DFT results

Crystal & Space group & System & Functional & Remark & Result & measured \\
\hline
ZnGeN$_2$ & P$\bar{6}$m2 & keeping the ZnSiN$_2$ lattice & PBE+D3(BJ) & - & D(E$_F$) 0.291 states/eV per atom & - \\
PbSiCSn & P3m1 & - & r2SCAN meta-GGA & - & D(E$_F$) 0.261 states/eV per atom & - \\
Zr$_3$NiSi$_4$ & Pm & at a pressure of 7.5 GPa & DFT (PBE) & - & D(E$_F$) 0.557 states/eV per atom & - \\
PdPtCu$_6$ & Fm$\bar{3}$m & - & r2SCAN meta-GGA & - & D(E$_F$) 0.371 states/eV per atom & - \\
YNb & P$\bar{6}$m2 & - & DFT (PBE) & - & D(E$_F$) 1.172 states/eV per atom; Fermi-surface average of v$_F$ 2.725 10⁵ m/s & - \\
Cs$_2$AuSbBr$_6$ & P4/mmm & keeping the Cs$_2$AuSbI$_6$ lattice & PBE+D3(BJ) & doubtful & D(E$_F$) 0.223 states/eV per atom & - \\
TaGe & P63/mmc & at 4.5 GPa & PBEsol+SOC & - & D(E$_F$) 0.442 states/eV per atom & - \\
Zr$_3$N & R$\bar{3}$c & -2.25% (0001) biaxial strain & PBE+rVV10L & - & D(E$_F$) 0.864 states/eV per atom & - \\
WNbS2Te2 & P3m1 & on the lattice of WVS2Te2 & DFT (PBE) & - & D(E$_F$) 0.936 states/eV per atom & - \\
Cr3Si-type Mo$_3$Pt & - & - & r2SCAN meta-GGA & - & D(E$_F$) 0.827 states/eV per atom & - \\
Sb & Pm$\bar{3}$m & at a pressure of 1.5 GPa & AM05 & - & D(E$_F$) 0.450 states/eV per atom; Fermi-surface average of v$_F$ 16.66 10⁵ m/s & - \\
RhAl & P-6m2 & - & r²SCAN+rVV10 & - & D(E$_F$) 0.690 states/eV per atom; Fermi-surface average of v$_F$ 5.237 10⁵ m/s & - \\
YHfZr$_3$AlN$_2$ & P3m1 & at a pressure of 10 GPa & DFT (PBEsol) & - & D(E$_F$) 0.552 states/eV per atom & - \\
VGeSi & I4mm & - & r2SCAN meta-GGA & - & D(E$_F$) 0.392 states/eV per atom; Fermi-surface average of v$_F$ 5.389 10⁵ m/s & - \\
NiCu & Cmmm & - & DFT (PBEsol) & - & D(E$_F$) 0.801 states/eV per atom; Fermi-surface average of v$_F$ 3.491 10⁵ m/s; ΔE relative to the CuPt-type structure 53.65 meV per atom & - \\
CoPd$_3$Si$_4$ & Pm & -2.4% (001) biaxial strain & DFT (PBE) & - & D(E$_F$) 0.283 states/eV per atom & - \\
Y$_6$AlC$_2$Pb & P4/mmm & -3% (001) biaxial strain & DFT (PBE) & - & D(E$_F$) 0.299 states/eV per atom & - \\
Pr2NiTiO6 & Fm-3m & at 12 GPa & DFT (PBEsol) & - & D(E$_F$) 2.170 states/eV per atom; largest on-site spin moment 2.033 Bohr magnetons & - \\
L12 FeNi3 & Pm-3m & +1% uniaxial strain along [001] & DFT (PBEsol) & - & D(E$_F$) 0.765 states/eV per atom; near-E$_F$ spin polarization -60.54 %; largest on-site spin moment 2.866 Bohr magnetons; E(ε) − E(0) 0.616 meV per atom; uniaxial stress (+ tensile, − compressive) 1.926 GPa & unstrained Fe0.25Ni0.75 (Pm-3m): ordered moment = 3.1 μB (single crystal, for Fe, 300 K, atomically ordered, neutron scattering) \\
rock-salt VC & - & - & RPBE & - & D(E$_F$) 0.592 states/eV per atom; Fermi-surface average of v$_F$ 4.479 10⁵ m/s & - \\
Ta$_2$NbSi$_6$ & C222 & -1.5% (001) biaxial strain & DFT (PBE) & - & D(E$_F$) 0.376 states/eV per atom; E(ε) − E(0) 8.943 meV per atom; average in-plane normal stress (+ tensile, − compressive) -6.581 GPa & - \\
PtPdZn$_2$ & Pmmm & -2% (001) biaxial strain & DFT (PBEsol) & - & D(E$_F$) 0.198 states/eV per atom; Fermi-surface average of v$_F$ 11.10 10⁵ m/s; E(ε) − E(0) 11.01 meV per atom; average in-plane normal stress (+ tensile, − compressive) -6.247 GPa & - \\
hcp Pt & - & - & MS2 & doubtful & D(E$_F$) 1.419 states/eV per atom; E − E$_{fcc}$ 58.35 meV per atom & - \\
AgInSe$_2$ & P3m1 & - & r2SCAN meta-GGA & - & D(E$_F$) 0.183 states/eV per atom & - \\